DFT results

CsKAg2O4 (space group C2) by B3PW91 => calculated smallest direct gap 3.398 eV
Ag2BGaSSe3 (space group P1), biaxial ε∥ = -1%, (001) plane by r2SCAN => static dielectric constant 10.4
BiInMg (space group F-43m) by PET-OMat-S (machine-learned potential) => volume 30.2 Å³ per atom
W4Se5STe2 (space group P1) by r2SCAN+D3(BJ) (remark: without LO-TO splitting) => highest zone-center phonon 374 cm⁻¹